DFT results

We ran PBE on lanthanum disilicide in P6/mmm (fixed LaGa2 cell) and found that its DOS within ~0.2 eV of E_F is 0.738 states/eV per atom and its mean magnitude of the group velocity on the Fermi surface is 5.663 10⁵ m/s. When InSn in Pm-3m is calculated with r²SCAN, the DOS within ~0.2 eV of E_F is 0.524 states/eV per atom and the mean magnitude of the group velocity on the Fermi surface is 13.46 10⁵ m/s. We ran PBE on copper dialuminide in Cmcm and found that its DOS within ~0.2 eV of E_F is 0.343 states/eV per atom. We ran PBE on Co7Fe in Fmmm (biaxially strained by -3% in the (010) plane, cell otherwise fixed) and found that its DOS within ~0.2 eV of E_F is 1.032 states/eV per atom, its DOS spin polarization near E_F is -68.81 %, its largest local spin magnetic moment μ_spin is 2.562 μB and its average in-plane normal stress (+ tensile, − compressive) is -15.99 GPa. We ran PBEsol on CHfNZr in P4/mmm and found that its DOS within ~0.2 eV of E_F is 0.231 states/eV per atom, its mean magnitude of the group velocity on the Fermi surface is 8.594 10⁵ m/s, its polycrystalline shear modulus in the Voigt-Reuss-Hill approximation is 195.4 GPa, its Hill Young's modulus E_H is 470.4 GPa, its elastic stiffness coefficient c11 is 516.8 GPa and its elastic stiffness coefficient c12 is 170.3 GPa. When Ti4ZrN5 in R-3m is calculated with PBEsol, the DOS within ~0.2 eV of E_F is 0.399 states/eV per atom. We ran PBE on MoReSe4 in P-6m2 (under 2 GPa) and found that its DOS within ~0.2 eV of E_F is 0.501 states/eV per atom. When H4SrZn in P4/mmm is calculated with PBE, the DOS within ~0.2 eV of E_F is 0.119 states/eV per atom. When GeOV2 in Cmmm is calculated with PBE+U, the DOS within ~0.2 eV of E_F is 0.588 states/eV per atom and the mean magnitude of the group velocity on the Fermi surface is 3.197 10⁵ m/s. We ran r²SCAN on BaCaCd4Sb4 in P2/m (ε_[010] = +4.5%, uniaxial) (remark: doubtful) and found that its DOS within ~0.2 eV of E_F is 0.022 states/eV per atom. When Ag2GeNiO4 in Pmm2 (biaxial ε_∥ = -1%, (001) plane) is calculated with PBEsol, the DOS within ~0.2 eV of E_F is 0.302 states/eV per atom, the DOS spin polarization near E_F is 23.45 %, the largest local spin magnetic moment μ_spin is 0.483 μB, the energy difference ΔE with respect to the unstrained lattice is 1.984 meV atom⁻¹ and the average in-plane normal stress (+ tensile, − compressive) is -2.660 GPa. We ran PBE on PbB2CGe in Ima2 (at 3 GPa) and found that its DOS within ~0.2 eV of E_F is 0.166 states/eV per atom. When InZn3 in Pmm2 is calculated with LDA (VWN), the DOS within ~0.2 eV of E_F is 0.342 states/eV per atom and the mean magnitude of the group velocity on the Fermi surface is 11.36 10⁵ m/s. We ran PBEsol on EuSiZn in Immm and found that its DOS within ~0.2 eV of E_F is 1.703 states/eV per atom, its DOS spin polarization near E_F is 89.97 % and its largest local spin magnetic moment μ_spin is 6.499 μB. We ran LDA on Nb2Ru5Ta2Ti in P4/mmm (biaxial ε_∥ = +3%, (001) plane) and found that its DOS within ~0.2 eV of E_F is 1.278 states/eV per atom. When AlAuSn2 in P-3m1 (fixed AuInSn2 cell) is calculated with WC, the DOS within ~0.2 eV of E_F is 0.405 states/eV per atom and the mean magnitude of the group velocity on the Fermi surface is 9.463 10⁵ m/s.